Simulation summary

r2SCAN run on a-InGaO (In:Ga = 2:1), O atom (bonded to 1 In and 2 Ga; to 2 In and 2 Ga without the defect; 2.09 Å from the defect) at interstitial H (charge -1; as a hydroxyl; nearest metals Ga at 2.5 Å, In at 2.6 Å, In at 2.7 Å, Ga at 2.8 Å and In at 3.5 Å) (remark: not checked against measurements; a learned potential made the glass; it may ionize in a larger cell; metals trap two of the electrons, and in HSE06 such forms are almost never as stable as charge +1; without the cell's charged background, about 0.2 eV higher per unit of positive charge; with the core hole its sign may differ) finished: initial-state contribution to the O 1s binding energy shift from the average over O atoms in the defect-free film = -0.16 eV, change in the atom's initial-state O 1s binding energy on introducing the defect = -0.49 eV
r2SCAN run on amorphous Ga-Zn oxide (Ga:Zn = 5:1), O atom (bonded to 3 Ga; 2.76 Å from the defect) (the higher in shift of 2 such) at an O vacancy holding one H (charge -1; as H on metal; the missing O was bonded to 3 Ga; nearest metals Ga at 1.6 Å, Ga at 2.1 Å, Ga at 2.2 Å, Zn at 3.2 Å and Ga at 3.6 Å) (remark: not checked against measurements; a learned potential made the glass; metals trap two of the electrons; without the cell's charged background, about 0.2 eV higher per unit of positive charge; with the core hole its sign may differ) finished: initial-state contribution to the O 1s binding energy shift from the average over O atoms in the defect-free film = 0.38 eV, change in the atom's initial-state O 1s binding energy on introducing the defect = -0.19 eV
r2SCAN run on a-InGaO (In:Ga = 1:5), O atom (bonded to 1 In and 2 Ga; 3.37 Å from the defect) at interstitial H (charge -1; as H on metal; nearest metals Ga at 1.6 Å, In at 2.3 Å, Ga at 3.0 Å, In at 3.1 Å and Ga at 3.2 Å) (remark: not checked against measurements; a learned potential made the glass; usually not the lowest form at this charge; without the cell's charged background, about 0.2 eV higher per unit of positive charge; with the core hole its sign may differ) finished: initial-state contribution to the O 1s binding energy shift from the average over O atoms in the defect-free film = -0.06 eV, change in the atom's initial-state O 1s binding energy on introducing the defect = -0.01 eV
r2SCAN run on amorphous In-Ga-Zn-O (In:Ga:Zn = 1:3:2), O atom (bonded to 1 In and 2 Ga; 3.49 Å from the defect) at an O vacancy (charge +2; the missing O was bonded to 3 Ga; nearest metals Ga at 1.9 Å, Ga at 2.1 Å, Ga at 2.4 Å, Ga at 3.3 Å and Ga at 3.3 Å) (remark: not checked against measurements; a learned potential made the glass; includes a lasting rearrangement of the glass; without the cell's charged background, about 0.2 eV higher per unit of positive charge; with the core hole its sign may differ) finished: initial-state contribution to the O 1s binding energy shift from the average over O atoms in the defect-free film = -0.28 eV, change in the atom's initial-state O 1s binding energy on introducing the defect = -0.33 eV
r2SCAN run on amorphous In-Ga-Zn-O (In:Ga:Zn = 1:3:6), O atom (bonded to 2 Ga and 2 Zn; 2.59 Å from the defect) at an O vacancy with one H 4.0 Å away (charge -1; as H on metal; the missing O was bonded to 2 Ga and 2 Zn; the metals nearest to the vacant site are Ga at 1.3 Å, Zn at 1.8 Å, Zn at 2.0 Å, Zn at 3.1 Å and Ga at 3.6 Å) (remark: not checked against measurements; a learned potential made the glass; metals trap two of the electrons, and in HSE06 such forms are almost never as stable as charge +1; includes a lasting rearrangement of the glass; without the cell's charged background, about 0.2 eV higher per unit of positive charge; with the core hole its sign may differ) finished: initial-state contribution to the O 1s binding energy shift from the average over O atoms in the defect-free film = 0.66 eV, change in the atom's initial-state O 1s binding energy on introducing the defect = 0.10 eV
r2SCAN run on a-InGaO (In:Ga = 3:1), O atom (bonded to 2 In and 1 Ga; 3.63 Å from the defect) at an O vacancy holding two H (charge +2; as one H on metal and a hydroxyl; the missing O was bonded to 3 In and 1 Ga; nearest metals Ga at 2.0 Å, In at 2.1 Å, In at 2.2 Å, In at 2.4 Å and In at 3.6 Å) (remark: not checked against measurements; a learned potential made the glass; without the cell's charged background, about 0.2 eV higher per unit of positive charge; with the core hole its sign may differ) finished: initial-state contribution to the O 1s binding energy shift from the average over O atoms in the defect-free film = 0.52 eV, change in the atom's initial-state O 1s binding energy on introducing the defect = 0.10 eV
r2SCAN run on amorphous In-Ga-Zn-O (In:Ga:Zn = 10:1:1), O atom (bonded to 3 In and 1 Zn; 3.51 Å from the defect) at interstitial H (charge +1; as a hydroxyl; nearest metals Zn at 2.5 Å, In at 2.8 Å, In at 2.9 Å, In at 3.0 Å and In at 3.0 Å) (remark: not checked against measurements; a learned potential made the glass; the structure isn't a minimum in HSE06; includes a lasting rearrangement of the glass; without the cell's charged background, about 0.2 eV higher per unit of positive charge; with the core hole its sign may differ) finished: initial-state contribution to the O 1s binding energy shift from the average over O atoms in the defect-free film = 0.05 eV, change in the atom's initial-state O 1s binding energy on introducing the defect = -0.22 eV
r2SCAN run on a-InGaO (In:Ga = 1:1), O atom (bonded to 1 In and 2 Ga; 2.56 Å from the defect) at an O vacancy with one H 4.3 Å away (charge -1; as H on metal; the missing O was bonded to 1 In and 2 Ga; the metals nearest to the vacant site are Ga at 1.6 Å, Ga at 1.7 Å, In at 1.8 Å, Ga at 2.7 Å and Ga at 4.2 Å) (remark: not checked against measurements; a learned potential made the glass; metals trap two of the electrons, and in HSE06 such forms are almost never as stable as charge +1; without the cell's charged background, about 0.2 eV higher per unit of positive charge; with the core hole its sign may differ) finished: initial-state contribution to the O 1s binding energy shift from the average over O atoms in the defect-free film = -0.04 eV, change in the atom's initial-state O 1s binding energy on introducing the defect = -0.17 eV
r2SCAN run on amorphous In-Zn oxide (In:Zn = 1:2), O atom (bonded to 1 In and 3 Zn; 2.87 Å from the defect) at an O vacancy holding one H (charge +1; as H on metal; the missing O was bonded to 3 In and 2 Zn; nearest metals Zn at 1.9 Å, In at 2.1 Å, In at 2.5 Å, In at 2.7 Å and Zn at 2.7 Å) (remark: not checked against measurements; a learned potential made the glass; without the cell's charged background, about 0.2 eV higher per unit of positive charge; with the core hole its sign may differ) finished: initial-state contribution to the O 1s binding energy shift from the average over O atoms in the defect-free film = 0.43 eV, change in the atom's initial-state O 1s binding energy on introducing the defect = 0.20 eV
r2SCAN run on amorphous InGaZnO4 (cooled at 270 K/ps), O atom (bonded to 1 In, 1 Ga and 2 Zn; to 1 In, 1 Ga and 1 Zn without the defect; 2.52 Å from the defect) at an O vacancy with one H 3.0 Å away (charge -1; as H on metal; the missing O was bonded to 1 In, 1 Ga and 1 Zn; the metals nearest to the vacant site are Zn at 1.6 Å, In at 2.0 Å, Ga at 2.5 Å, Zn at 3.1 Å and Zn at 3.5 Å) (remark: not checked against measurements; a learned potential made the glass; it may ionize in a larger cell; metals trap two of the electrons, and in HSE06 such forms are almost never as stable as charge +1; includes a lasting rearrangement of the glass; without the cell's charged background, about 0.2 eV higher per unit of positive charge; with the core hole its sign may differ) finished: initial-state contribution to the O 1s binding energy shift from the average over O atoms in the defect-free film = -0.22 eV, change in the atom's initial-state O 1s binding energy on introducing the defect = 0.32 eV
r2SCAN run on amorphous Ga2O3, O atom (bonded to 3 Ga; 3.62 Å from the defect) at interstitial H (charge -1; as a hydroxyl; nearest metals Ga at 2.3 Å, Ga at 2.5 Å, Ga at 2.7 Å, Ga at 2.8 Å and Ga at 3.0 Å) (remark: not checked against measurements; a learned potential made the glass; metals trap two of the electrons; includes a lasting rearrangement of the glass; without the cell's charged background, about 0.2 eV higher per unit of positive charge; with the core hole its sign may differ) finished: initial-state contribution to the O 1s binding energy shift from the average over O atoms in the defect-free film = -0.28 eV, change in the atom's initial-state O 1s binding energy on introducing the defect = -0.25 eV
r2SCAN run on amorphous In-Ga-Zn-O (In:Ga:Zn = 2:3:1), O atom (bonded to 1 In and 3 Ga; 2.86 Å from the defect) at an O vacancy holding two H (charge 0; as two H on metals; the missing O was bonded to 1 In, 2 Ga and 1 Zn; nearest metals Ga at 2.0 Å, Ga at 2.2 Å, In at 2.3 Å, Zn at 2.8 Å and Ga at 3.4 Å) (remark: not checked against measurements; a learned potential made the glass; with the core hole its sign may differ) finished: initial-state contribution to the O 1s binding energy shift from the average over O atoms in the defect-free film = 0.14 eV, change in the atom's initial-state O 1s binding energy on introducing the defect = -0.17 eV
r2SCAN run on amorphous In-Ga-Zn-O (In:Ga:Zn = 3:2:1), O atom (bonded to 1 In, 2 Ga and 1 Zn; 2.44 Å from the defect) at interstitial H (charge -1; as a hydroxyl; nearest metals Ga at 2.4 Å, In at 2.8 Å, Zn at 2.9 Å, Zn at 3.0 Å and Ga at 3.6 Å) (remark: not checked against measurements; a learned potential made the glass; it may ionize in a larger cell; metals trap two of the electrons, and in HSE06 such forms are almost never as stable as charge +1; includes a lasting rearrangement of the glass; without the cell's charged background, about 0.2 eV higher per unit of positive charge; with the core hole its sign may differ) finished: initial-state contribution to the O 1s binding energy shift from the average over O atoms in the defect-free film = 0.39 eV, change in the atom's initial-state O 1s binding energy on introducing the defect = 0.47 eV
r2SCAN run on a-InGaO (In:Ga = 1:2), O atom (bonded to 2 In and 1 Ga; 2.56 Å from the defect) at interstitial H (charge +1; as a hydroxyl; nearest metals Ga at 2.4 Å, In at 2.6 Å, In at 2.7 Å, In at 3.0 Å and Ga at 3.1 Å) (remark: not checked against measurements; a learned potential made the glass; without the cell's charged background, about 0.2 eV higher per unit of positive charge; with the core hole its sign may differ) finished: initial-state contribution to the O 1s binding energy shift from the average over O atoms in the defect-free film = -0.15 eV, change in the atom's initial-state O 1s binding energy on introducing the defect = 0.36 eV
r2SCAN run on amorphous In-Ga-Zn-O (In:Ga:Zn = 4:1:1), O atom (bonded to 1 In and 2 Ga; 2.74 Å from the defect) at interstitial H (charge +1; as a hydroxyl; nearest metals Ga at 2.6 Å, In at 2.6 Å, In at 2.8 Å, In at 3.0 Å and In at 3.3 Å) (remark: not checked against measurements; a learned potential made the glass; the structure isn't a minimum in HSE06; includes a lasting rearrangement of the glass; without the cell's charged background, about 0.2 eV higher per unit of positive charge; with the core hole its sign may differ) finished: initial-state contribution to the O 1s binding energy shift from the average over O atoms in the defect-free film = 0.62 eV, change in the atom's initial-state O 1s binding energy on introducing the defect = 0.37 eV
r2SCAN run on amorphous In-Ga-Zn oxide (In:Ga:Zn = 3:1:1), O atom (bonded to 1 In, 1 Ga and 2 Zn; 3.43 Å from the defect) at interstitial H (charge +1; as a hydroxyl; nearest metals Ga at 2.4 Å, Zn at 2.4 Å, Zn at 2.7 Å, In at 3.0 Å and In at 3.2 Å) (remark: not checked against measurements; a learned potential made the glass; without the cell's charged background, about 0.2 eV higher per unit of positive charge; with the core hole its sign may differ) finished: initial-state contribution to the O 1s binding energy shift from the average over O atoms in the defect-free film = 0.30 eV, change in the atom's initial-state O 1s binding energy on introducing the defect = 0.09 eV
r2SCAN run on a-InZnO (In:Zn = 1:5), O atom (bonded to 1 In and 3 Zn; 3.44 Å from the defect) at interstitial H (charge -1; as a hydroxyl; nearest metals Zn at 2.4 Å, Zn at 2.4 Å, Zn at 2.7 Å, Zn at 2.7 Å and Zn at 3.0 Å) (remark: not checked against measurements; a learned potential made the glass; it may ionize in a larger cell; metals trap two of the electrons, and in HSE06 such forms are almost never as stable as charge +1; includes a lasting rearrangement of the glass; without the cell's charged background, about 0.2 eV higher per unit of positive charge; with the core hole its sign may differ) finished: initial-state contribution to the O 1s binding energy shift from the average over O atoms in the defect-free film = 0.11 eV, change in the atom's initial-state O 1s binding energy on introducing the defect = 0.13 eV
r2SCAN run on amorphous Ga-Zn oxide (Ga:Zn = 2:1), O atom (bonded to 2 Ga and 2 Zn; 3.40 Å from the defect) at interstitial H (charge +1; as a hydroxyl; nearest metals Zn at 2.4 Å, Ga at 2.4 Å, Ga at 2.5 Å, Zn at 2.6 Å and Ga at 2.7 Å) (remark: not checked against measurements; a learned potential made the glass; without the cell's charged background, about 0.2 eV higher per unit of positive charge; with the core hole its sign may differ) finished: initial-state contribution to the O 1s binding energy shift from the average over O atoms in the defect-free film = 0.07 eV, change in the atom's initial-state O 1s binding energy on introducing the defect = 0.15 eV
r2SCAN run on a-GaZnO (Ga:Zn = 1:5), O atom (bonded to 1 Ga and 2 Zn; 2.64 Å from the defect) at an O vacancy with one H 2.3 Å away (charge -1; as H on metal; the missing O was bonded to 2 Ga and 1 Zn; the metals nearest to the vacant site are Ga at 1.6 Å, Ga at 1.8 Å, Zn at 2.5 Å, Zn at 2.9 Å and Zn at 3.3 Å) (remark: not checked against measurements; a learned potential made the glass; metals trap two of the electrons, and in HSE06 such forms are almost never as stable as charge +1; without the cell's charged background, about 0.2 eV higher per unit of positive charge; with the core hole its sign may differ) finished: initial-state contribution to the O 1s binding energy shift from the average over O atoms in the defect-free film = -0.65 eV, change in the atom's initial-state O 1s binding energy on introducing the defect = -0.29 eV
r2SCAN run on a-GaZnO (Ga:Zn = 1:1), O atom (bonded to 1 Ga and 3 Zn; 3.37 Å from the defect) at an O vacancy (charge 0; the missing O was bonded to 2 Ga and 1 Zn; nearest metals Zn at 1.5 Å, Ga at 1.6 Å, Ga at 2.5 Å, Zn at 3.0 Å and Ga at 3.3 Å) (remark: not checked against measurements; a learned potential made the glass; with the core hole its sign may differ) finished: initial-state contribution to the O 1s binding energy shift from the average over O atoms in the defect-free film = 0.35 eV, change in the atom's initial-state O 1s binding energy on introducing the defect = -0.35 eV
r2SCAN run on a-InZnO (In:Zn = 5:1), O atom (bonded to 2 In and 2 Zn; 3.15 Å from the defect) at interstitial H (charge +1; as a hydroxyl; nearest metals Zn at 2.4 Å, In at 2.6 Å, Zn at 2.7 Å, In at 2.7 Å and In at 2.8 Å) (remark: not checked against measurements; a learned potential made the glass; without the cell's charged background, about 0.2 eV higher per unit of positive charge; with the core hole its sign may differ) finished: initial-state contribution to the O 1s binding energy shift from the average over O atoms in the defect-free film = -0.07 eV, change in the atom's initial-state O 1s binding energy on introducing the defect = 0.26 eV
r2SCAN run on amorphous In-Ga-Zn oxide (In:Ga:Zn = 5:1:6), O atom (bonded to 2 In and 2 Zn; 3.18 Å from the defect) at an O vacancy (charge +2; the missing O was bonded to 2 In and 2 Zn; nearest metals In at 2.2 Å, Zn at 2.5 Å, Zn at 2.5 Å, Zn at 2.9 Å and Zn at 3.2 Å) (remark: not checked against measurements; a learned potential made the glass; includes a lasting rearrangement of the glass; without the cell's charged background, about 0.2 eV higher per unit of positive charge; with the core hole its sign may differ) finished: initial-state contribution to the O 1s binding energy shift from the average over O atoms in the defect-free film = 0.32 eV, change in the atom's initial-state O 1s binding energy on introducing the defect = 0.30 eV
r2SCAN run on a-InZnO (In:Zn = 1:3), O atom (bonded to 1 In and 3 Zn; 2.96 Å from the defect) at an O vacancy holding one H (charge +1; as H on metal; the missing O was bonded to 1 In and 3 Zn; nearest metals Zn at 1.8 Å, In at 2.1 Å, Zn at 2.5 Å, Zn at 2.6 Å and Zn at 2.9 Å) (remark: not checked against measurements; a learned potential made the glass; without the cell's charged background, about 0.2 eV higher per unit of positive charge; with the core hole its sign may differ) finished: initial-state contribution to the O 1s binding energy shift from the average over O atoms in the defect-free film = 0.00 eV, change in the atom's initial-state O 1s binding energy on introducing the defect = 0.02 eV
r2SCAN run on a-InZnO (In:Zn = 2:1), O atom (bonded to 3 In; to 3 In and 1 Zn without the defect; 2.75 Å from the defect) at an O vacancy (charge 0; the missing O was bonded to 3 In; nearest metals In at 1.7 Å, In at 2.3 Å, In at 2.5 Å, In at 3.0 Å and In at 3.2 Å) (remark: not checked against measurements; a learned potential made the glass; the structure isn't a minimum in HSE06; with the core hole its sign may differ) finished: initial-state contribution to the O 1s binding energy shift from the average over O atoms in the defect-free film = -0.20 eV, change in the atom's initial-state O 1s binding energy on introducing the defect = 0.10 eV
r2SCAN run on amorphous In-Ga-Zn-O (In:Ga:Zn = 1:4:1), O atom (bonded to 1 In and 3 Ga; 3.19 Å from the defect) at interstitial H (charge +1; as a hydroxyl; nearest metals Ga at 2.4 Å, In at 2.8 Å, Ga at 2.8 Å, Ga at 3.0 Å and In at 3.1 Å) (remark: not checked against measurements; a learned potential made the glass; without the cell's charged background, about 0.2 eV higher per unit of positive charge; with the core hole its sign may differ) finished: initial-state contribution to the O 1s binding energy shift from the average over O atoms in the defect-free film = 0.69 eV, change in the atom's initial-state O 1s binding energy on introducing the defect = 0.19 eV
r2SCAN run on amorphous In-Ga-Zn-O (In:Ga:Zn = 4:2:3), O atom (bonded to 1 In, 1 Ga and 1 Zn; 3.18 Å from the defect) at an O vacancy (charge 0; the missing O was bonded to 1 In, 1 Ga and 1 Zn; nearest metals Ga at 1.7 Å, Zn at 1.9 Å, In at 2.4 Å, Zn at 3.0 Å and Zn at 3.5 Å) (remark: not checked against measurements; a learned potential made the glass; with the core hole its sign may differ) finished: initial-state contribution to the O 1s binding energy shift from the average over O atoms in the defect-free film = -0.42 eV, change in the atom's initial-state O 1s binding energy on introducing the defect = 0.04 eV
r2SCAN run on a-GaZnO (Ga:Zn = 1:2), O atom (bonded to 1 Ga and 2 Zn; 3.35 Å from the defect) at an O vacancy holding one H (charge +1; as H on metal; the missing O was bonded to 4 Zn; nearest metals Zn at 1.7 Å, Zn at 2.0 Å, Zn at 2.2 Å, Zn at 2.7 Å and Zn at 3.2 Å) (remark: not checked against measurements; a learned potential made the glass; without the cell's charged background, about 0.2 eV higher per unit of positive charge; with the core hole its sign may differ) finished: initial-state contribution to the O 1s binding energy shift from the average over O atoms in the defect-free film = -0.11 eV, change in the atom's initial-state O 1s binding energy on introducing the defect = 0.04 eV
r2SCAN run on amorphous In-Ga-Zn-O (In:Ga:Zn = 2:1:2), O atom (bonded to 2 In, 1 Ga and 1 Zn; to 2 In and 1 Ga without the defect; 3.68 Å from the defect) at interstitial H (charge -1; as a hydroxyl; nearest metals Ga at 2.3 Å, Zn at 2.4 Å, In at 2.9 Å, Zn at 3.1 Å and In at 3.3 Å) (remark: not checked against measurements; a learned potential made the glass; the structure isn't a minimum in HSE06; metals trap two of the electrons, and in HSE06 such forms are almost never as stable as charge +1; includes a lasting rearrangement of the glass; without the cell's charged background, about 0.2 eV higher per unit of positive charge; with the core hole its sign may differ) finished: initial-state contribution to the O 1s binding energy shift from the average over O atoms in the defect-free film = 0.08 eV, change in the atom's initial-state O 1s binding energy on introducing the defect = 0.24 eV